{"formula": "(101) surface of α-cristobalite SiO₂ with 4.9 Q³ silanols/nm²", "case": "band of the bend of OH bonded to Si (mixed with the Si-O stretch of OH bonded to Si; one mode per cell) at the reacting site before the step O-Hf(OMe)3* → O-HfH(OMe)2* + H2C=O (earlier: Hf(OMe)4 monomer binds at O-H and loses OMe as MeOH), simulation cell of 1.6 nm²", "xc": "GGA-PBEsol", "remark": "such values missed their lab check in r2SCAN+rVV10", "harmonic wavenumber [cm-1]": 883}
{"formula": "hydroxylated (1̄11) surface of monoclinic HfO₂ with 2.3 terminal OH/nm² and 2.3 bridging OH/nm²", "case": "band of the O-H stretch of OH bonded to Hf and Zr (one mode per cell) at the reacting site after the step O-H* + ZrCl4 → O-ZrCl3* + HCl, simulation cell of 1.3 nm²", "xc": "r2SCAN+rVV10", "remark": "such values missed their lab check in r2SCAN+rVV10; the product may have lower forms", "harmonic wavenumber [cm-1]": 3779, "anharmonic wavenumber (Morse estimate) [cm-1]": 3590, "harmonic wavenumber with D in place of H [cm-1]": 2750}
{"formula": "bare Mo(110)", "case": "band of the rock of CH3 bonded to Mo and Si (mixed with the rock of CH3 bonded to Si; the highest in wavenumber of 3 such; one mode per cell) at the reacting site after the step SiHMe3 → SiMe3* + H*, 1.1 nm² cell", "xc": "rev-vdW-DF2", "remark": "such values missed their lab check in r2SCAN+rVV10; the product may have lower forms", "harmonic wavenumber [cm-1]": 826}
{"formula": "bare Ru(0001)", "case": "band of the S-C stretch of CH2 bonded to C and S (one mode per cell) at the reacting site after the step EtSH → SEt* + H* (EtSH dissociates at a bond to H), 1.0 nm² cell", "xc": "GGA-PBEsol", "remark": "such values missed their lab check in r2SCAN+rVV10; the product may have lower forms", "harmonic wavenumber [cm-1]": 628}
{"formula": "zinc blende Si₀.₅Ge₀.₅", "case": "complex formed by F in an interstitial position and a Sb atom occupying a Si lattice site (Fᵢ–Sb_{Si}), an ordered alloy, charge 0, Cs symmetry, local vibrational mode: the 3rd highest of 5 found about its light atoms, in a phonon gap", "xc": "r2SCAN meta-GGA", "remark": "its lab check passed, but had no case like this; the defect has a further local mode, which wasn't calculated", "harmonic wavenumber [cm-1]": 274, "harmonic wavenumber (64-site cell, one k-point) [cm-1]": 275, "harmonic wavenumber (³⁰Si in place of ²⁸Si at a Si 1.84 Å from the defect's F) [cm-1]": 273}
{"formula": "β-Si3N4(0001) with 6.0 NH2 and 6.0 NH per nm²", "case": "band of the rock of CH3 bonded to C (mixed with the rock of CH2 bonded to C and N; the lower in wavenumber of 2 such; 2 modes per cell) at the reacting site after the step N-H* + Hf(NEtMe)4 → N-Hf(NEtMe)3* + HNEtMe, 1.5 nm² cell", "xc": "rev-vdW-DF2", "remark": "such values missed their lab check in r2SCAN+rVV10; the product may have lower forms", "harmonic wavenumber (intensity-weighted mean) [cm-1]": 771}
{"formula": "bare Ir(111) surface", "case": "band of the antisymmetric deformation of CH3 bonded to N (the lower in wavenumber of 2 such; 2 modes per cell) at the reacting site before the step SiMe3* → SiMe2* + Me* (earlier: SiMe3(NMe2) dissociates at its bond to NMe2), simulation cell of 1.0 nm²", "xc": "r2SCAN+rVV10", "remark": "such values missed their lab check in r2SCAN+rVV10", "harmonic wavenumber (intensity-weighted mean) [cm-1]": 1401, "harmonic wavenumber with D in place of H [cm-1]": 1007}
{"formula": "hydroxylated m-ZrO₂(1̄11) with 4.5 bridging OH/nm²", "case": "band of the O-H stretch of OH bonded to two Zr (one mode per cell) at the reacting site after the step O-H* + HfCl4 → O-HfCl3* + HCl, simulation cell of 1.3 nm²", "xc": "GGA-PBEsol", "remark": "such values missed their lab check in r2SCAN+rVV10; the product may have lower forms", "harmonic wavenumber [cm-1]": 3598}
{"formula": "Si(111), with one OH on each top Si atom", "case": "band of the symmetric C-H stretch of CH3 bonded to Si (3 modes per cell) at the reacting site after the step O-H* + SiMe3(NMe2) → O-SiMe3* + HNMe2, 1.2 nm² cell", "xc": "r2SCAN+rVV10", "remark": "an idealized termination; the product may have lower forms", "harmonic wavenumber (intensity-weighted mean) [cm-1]": 3009, "anharmonic wavenumber (Morse estimate) [cm-1]": 2882, "harmonic wavenumber with D in place of H [cm-1]": 2162}
{"formula": "bare (010) surface of β-Ga₂O₃", "case": "band of the symmetric Si-C stretch of CH3 bonded to Si (one mode per cell) at the reacting site after the step SiMe3(NMe2) → SiMe3* + NMe2*, simulation cell of 1.4 nm²", "xc": "GGA-PBEsol", "remark": "such values missed their lab check in r2SCAN+rVV10; the product may have lower forms", "harmonic wavenumber [cm-1]": 614}
{"formula": "amorphous InGaZnO₄ slab bearing 6.9 OH per square nanometer of surface", "case": "band of the symmetric Si-Cl stretch of Cl bonded to Si (the 2nd highest in wavenumber of 3 such; one mode per cell) at the reacting site after the step O-H* + Si2Cl6 → O-Si(SiCl3)Cl2* + HCl (SiCl3 = trichlorosilyl), simulation cell of 1.2 nm²", "xc": "rev-vdW-DF2", "remark": "such values missed their lab check in r2SCAN+rVV10; one small patch, and a learned potential made the glass; the product may have lower forms", "harmonic wavenumber [cm-1]": 436}
{"formula": "cubic indium(III) phosphide", "sg": "F4̄3m", "case": "complex formed by H in an interstitial position and a Mg atom occupying an In lattice site (Hᵢ–Mg_{In}), charge 0, C3v symmetry, local vibrational mode: the highest of 8, mainly a stretch of P-H", "xc": "r2SCAN meta-GGA", "remark": "the cell may be too small", "harmonic wavenumber [cm-1]": 2471, "harmonic wavenumber (64-site cell, one k-point) [cm-1]": 2482, "harmonic wavenumber (D in place of the defect's H) [cm-1]": 1771}
{"formula": "bare buckled-dimer Ge(100)-p(2×2) surface", "case": "gain peak (mostly the rock of CH3 bonded to N; the lower in wavenumber of 2 such) in the infrared difference spectrum (after less before, reacting groups only, field normal to the surface, 20 cm-1 line width) of the step Hf(NEtMe)4 → Hf(NEtMe)3* + NEtMe*, simulation cell of 1.3 nm²", "xc": "r2SCAN+rVV10", "remark": "the product may have lower forms", "harmonic wavenumber [cm-1]": 1161}
{"formula": "amorphous Al₂O₃ slab bearing 7.2 OH per square nanometer of surface", "case": "band of the bend of OH bonded to two Al (the 3rd highest in wavenumber of 4 such; one mode per cell) at the reacting site after the step O-H* + HfCl4 → O-HfCl3* + HCl, simulation cell of 1.1 nm²", "xc": "GGA-PBEsol", "remark": "such values missed their lab check in r2SCAN+rVV10; one small patch, and a learned potential made the glass; other bonds also changed, which the equation doesn't show; the product may have lower forms", "harmonic wavenumber [cm-1]": 962}
{"formula": "cubic yttrium(III) oxide", "sg": "Ia3̄", "case": "complex formed by a Zr atom occupying an Y lattice site and a Si atom occupying an Y lattice site (Zr_{Y}–Si_{Y}), charge -1, C1 symmetry, local vibrational mode: the highest of 2 found about its light atoms, mainly a stretch of O-Si", "xc": "r2SCAN meta-GGA", "remark": "its lab check passed, but had no case like this", "harmonic wavenumber [cm-1]": 754, "harmonic wavenumber (³⁰Si in place of ²⁸Si at the defect's Si) [cm-1]": 748, "harmonic wavenumber (¹⁸O in place of ¹⁶O at an O 1.71 Å from the defect's Si) [cm-1]": 729}